Computed values

With HSE06+BSE, we obtain for cubic TaPb2ScO6 (under an applied pressure of 6 GPa) a refractive index at λ = 589 nm from the Bethe–Salpeter equation of 2.655. In the lab, TaPb2ScO6 (perovskite) at ambient pressure shows a refractive index of 2.443 (single crystal, at 700 nm, prism critical angle).
Calculations on Si2N2O in Cmc21 with HSE06+BSE yield a refractive index at λ = 589 nm from the Bethe–Salpeter equation of 1.881. As measured, it has a refractive index of 1.74 (sinoite, at 589 nm, least principal value).
Calculations on CdGeTeO6 in P-31c, trigonal with HSE06+BSE yield a refractive index at λ = 589 nm from the Bethe–Salpeter equation of 1.985.
Calculations on C8H4N2 in P2_1/c, monoclinic (under an applied pressure of 3 GPa) with G0W0+BSE yield a refractive index at λ = 589 nm from the Bethe–Salpeter equation of 1.909.